Calculated properties

LAK on r2SCAN geometries predicts that a Zn atom (bonded to 4 O; 3.91 Å from the defect) at interstitial H (charge -1; as H on metal; nearest metals Zn at 1.6 Å, In at 1.9 Å, Zn at 2.6 Å, Ga at 3.0 Å and In at 3.3 Å) in amorphous InGaZnO4 (remark: such values missed their lab check; a learned potential made the glass; usually not the lowest form at this charge; the sign means little, as η is near 1) has a nuclear quadrupole coupling constant C_Q of ⁶⁷Zn of 17.5 MHz.